First-principles data

When InNaO2 [R-3m, no. 166] is calculated with TASK (remark: doubtful), the harmonic average of the effective mass of holes over crystal directions is 1.600 m_e.

We ran r2SCAN on matlockite-type BaBrF and found that its harmonic average of the effective mass of holes over crystal directions is 1.326 m_e.

When GaP is calculated with PBEsol, the harmonic average of the effective mass of holes over crystal directions is 0.207 m_e. In experiments on GaP (F-43m), the hole mass is 0.5 m_e (zincblende, 300 K).

When beta-CSi ([001]–[110] shear strain: +1.8%) is calculated with PBE+D2, the harmonic average of the effective mass of holes over crystal directions is 0.518 m_e, the strain energy per atom is 2.578 meV/atom and the τ is 4.449 GPa. As measured, unstrained CSi (3C, F-43m) has a hole mass of 0.45 m_e.

We ran rSCAN on hexagonal diamond Si [P63/mmc] (at 4 GPa) and found that its harmonic average of the effective mass of holes over crystal directions is 0.258 m_e. Experimentally, Si (Fd-3m) at ambient pressure has a hole mass of 0.56 m_e (averaged mass).

When MgCdSe2 [P3m1] is calculated with PBEsol, the harmonic average of the effective mass of holes over crystal directions is 0.339 m_e, the GH is 14.47 GPa, the polycrystalline Young's modulus (Hill) is 39.55 GPa, the second-order elastic constant C11 is 70.41 GPa and the second-order elastic constant C12 is 42.46 GPa.

We ran GLLB-SC on AsGa (uniaxially strained by +3% along [001], zero transverse strain) and found that its harmonic average of the effective mass of holes over crystal directions is 0.063 m_e. As measured, unstrained AsGa (F-43m) has a hole mass of 0.5 m_e (298 K).

We ran LDA on hexagonal La2O2S [P-3m1, no. 164] (+3% (0001) biaxial strain) and found that its harmonic average of the effective mass of holes over crystal directions is 1.699 m_e.

When pyrite FeS2 [Pa-3, no. 205] (external pressure of 15 GPa) is calculated with PBE (remark: doubtful), the harmonic average of the effective mass of holes over crystal directions is 2.909 m_e.

When MgZn2Se3 [I-4m2] is calculated with PW91, the harmonic average of the effective mass of holes over crystal directions is 0.318 m_e.

When cubic Li3Sb is calculated with PBE+SOC, the harmonic average of the effective mass of holes over crystal directions is 0.239 m_e.

We ran PBE on BPSe4 [I-4] and found that its harmonic average of the effective mass of holes over crystal directions is 0.427 m_e.

We ran PBE+D3 on Rb4ICl3 [Pm-3m] and found that its harmonic average of the effective mass of holes over crystal directions is 1.395 m_e and its formation energy referenced to the Fm-3m phases of RbCl and RbI is 34.45 meV/atom.

We ran PBEsol on alpha-Li2O (external pressure of 5 GPa) (remark: doubtful) and found that its harmonic average of the effective mass of holes over crystal directions is 1.329 m_e.

We ran LDA on Al2Se4Zn [I-4, no. 82] and found that its harmonic average of the effective mass of holes over crystal directions is 0.382 m_e.

When ordered Ga0.5Al0.5Sb [P-4m2, no. 115] is calculated with PBEsol, the harmonic average of the effective mass of holes over crystal directions is 0.097 m_e, the GH is 30.12 GPa, the polycrystalline Young's modulus (Hill) is 75.97 GPa, the second-order elastic constant C11 is 98.77 GPa and the second-order elastic constant C12 is 21.52 GPa.